Computed values

According to PBEsol, Sr2GeO4 in Ama2, #40 (-2% biaxial strain in the (010) plane) (remark: without LO-TO splitting) has a highest zone-center phonon of 740 cm⁻¹.

According to HSE12s, VSTe in P3m1, #156 has a magnetic moment of 0.5 μB per atom.

At the HSE06 level, spinel CdIn2O4 in Fd-3m shows a formation energy of -1.5 eV per atom.

At the PBEsol level, Hg4Se3Te in R3m, #160 (on the lattice of Cd4Se3Te) (remark: without LO-TO splitting) shows a highest zone-center phonon of 178 cm⁻¹.

At the PET-MAD-S 1.6 (machine-learned potential) level, In6P5As in C222, #21 shows an elastic Debye temperature of 272.2 K.

According to SevenNet-l3i5 (machine-learned potential), Sc3Bi2S in C2/m, #12 has a highest zone-centre vibration of the computed cell of 358.1 cm⁻¹.

At the PBEsol level, MgHg2Zn2Se5 in I-4m2, #119 (remark: without LO-TO splitting) shows a highest zone-center phonon of 309 cm⁻¹.

According to PET-OMAD-S+D3(BJ) (machine-learned potential), SrCl2 in Pnma, #62 has a formation energy of -2.7 eV per atom. Measurements on SrCl2 (Fm-3m) find a formation enthalpy of -2.86 eV/atom (standard enthalpy, from Born-Haber cycle data).

According to HSE06, Hf6VMoSi4 in C2/m, #12 (remark: doubtful: the average over energy may be far from the value at the Fermi level itself, and can even change the other way) has a density of states within about 0.4 eV of the Fermi level of 0.511 states/eV per atom.

At the PBEsol level, Pt2HfGe2 in I4/mmm, #139 shows a formation energy of -0.4 eV per atom.

At the PET-OMat-S (machine-learned potential) level, In5N3P2 in R-3m, #166 shows a bulk modulus of 108 GPa.

At the LDA level, Co7Al in Fm-3m, #225 (-1.5% uniaxial strain along [001]) shows a density of states within about 0.2 eV of the Fermi level of 1.479 states/eV per atom, a spin polarisation near the Fermi level of -56.98 % and a largest spin moment on one atom of 1.417 μB.

At the r2SCAN level, CaNbNO2 in P4mm, #99 shows a calculated smallest direct gap of 2.397 eV.

According to PBEsol+DMFT, BaV2PdO8 in P-3 (+1% biaxial strain in the (11-20) plane) has a largest lasting moment of a d shell in the paramagnet of 0.000 μB and a largest instantaneous moment of a d shell of 1.107 μB.

At the AM05 level, VAu in P4/nmm, #129 (on the lattice of TiAu) shows a density of states within about 0.2 eV of the Fermi level of 1.102 states/eV per atom, a spin polarisation near the Fermi level of 16.20 % and a largest spin moment on one atom of 0.591 μB.

According to HSE06, TaW2Ti2 in I4/mmm, #139 has a density of states within about 0.2 eV of the Fermi level of 1.032 states/eV per atom.

According to SevenNet-0+D3(BJ) (machine-learned potential), spinel ZnGa2O4 in Fd-3m, #227 (+1.5% uniaxial strain along [110]) has an energy relative to the unstrained cell of 1.314 meV/atom and a uniaxial stress, positive in tension of 2.631 GPa.

According to PBEsol+D3, F in R-3m, #166 (at 6 GPa) has a volume of 11 Å³ per atom.

According to r2SCAN+D3(BJ), In4O4I3Br in Cm, #8 has a volume of 23 Å³ per atom.

According to PBEsol+DMFT, CrF3 in R-3c, #167 has a largest lasting moment of a d shell in the paramagnet of 2.938 μB and a largest instantaneous moment of a d shell of 3.020 μB.

At the rVV10 level, Cu2CrS4 in P-42m, #111 (+2% biaxial strain in the (001) plane) shows an energy relative to the unstrained cell of 5.749 meV/atom and a mean in-plane stress, positive in tension of 2.176 GPa.

At the r2SCAN level, HfCu2 in I4/mmm, #139 shows a resistivity times mean free path, ρλ (in the basal plane) of 16.61 10⁻¹⁶ Ω m² and a resistivity times mean free path, ρλ (along c) of 45.57 10⁻¹⁶ Ω m².

According to PBEsol, Ca3SeC3 in P-6m2, #187 (-1% biaxial strain in the (0001) plane) has a calculated band gap of 1.0 eV.

At the BEEF-vdW level, CsRbSe in F-43m, #216 (remark: doubtful) shows a hole mass (harmonic mean over directions) of 2.536 m_e.

According to r2SCAN, Mg2La2CuAgP4 in Cm (remark: doubtful) has an electron effective mass of 0.52 electron masses.

At the vdW-DF3-opt1 level, Ba2ZnSeO6 in Fm-3m, #225 (-1.2% biaxial strain in the (001) plane) shows a calculated band gap of 0.0 eV.

According to PET-OMat-S (machine-learned potential), Ag2CuSiSSe3 in Cm (on the lattice of Ag2CdSiSSe3) has a lowest optical phonon at the zone centre (negative if imaginary) of 46.89 cm⁻¹.

At the PBEsol level, β-ZrSi in Cmcm, #63 shows a density of states within about 0.2 eV of the Fermi level of 0.279 states/eV per atom, a mean Fermi velocity of 4.997 10⁵ m/s, a shear modulus (Hill average) of 97.34 GPa, a Young's modulus (Hill average) of 240.7 GPa, a Poisson's ratio (Hill average) of 0.236 and a longitudinal speed of sound in a polycrystal of 7.009 km/s.

At the PBEsol level, Cu2CdSnS2Se2 in C2, #5 shows an elastic Debye temperature of 247.3 K.

According to r2SCAN, LaPd2SbAs in Cmcm, #63 has a density of states within about 0.2 eV of the Fermi level of 0.305 states/eV per atom.

At the PET-MAD-S 1.6 (machine-learned potential) level, Fr2PdH6 in Fm-3m, #225 (remark: without LO-TO splitting) shows a highest zone-center phonon of 2061 cm⁻¹.

At the r2SCAN level, L10 CoPt in P4/mmm (remark: without LO-TO splitting) shows a highest zone-center phonon of 208 cm⁻¹.